{"formula": "Rh(Me-amd)(CO)₂/N₂O process for thermal Rh ALD on Rh(111)", "case": "doses: 10 Pa for 2 s then 100 Pa for 10 s, with 5 s purges, Me-amd: N,N'-dimethylacetamidinate", "xc": "a mean-field microkinetic model on RPBE//rev-vdW-DF2 (worse than guessing on published processes)", "remark": "this model missed its lab check; the model has no sink for the precursor's carbon, so any that stays limits growth; unlimited, CVD-like growth from an endless supply of gas, with solid C favoured", "net Rh growth per cycle at 400 °C [atoms/nm²]": 35}